According to DFT (PBE), Mn6Ga2CN (space group P4/mmm) (-0.75% uniaxial strain along [001]) has a magnetic moment of 0.7 Bohr magnetons per atom.

At the DFT (r2SCAN) level, CdMnTe2 (space group #123) (remark: not the ground state) shows a magnetic moment of 1.2 Bohr magnetons per atom.

At the MS2 level, NaCr2O4 (space group #74) (remark: not the ground state) shows a magnetic moment of 0.0 Bohr magnetons per atom.

At the DFT (PBE) level, CaFe2PbO6 (space group #123) shows a magnetic moment of 0.7 Bohr magnetons per atom.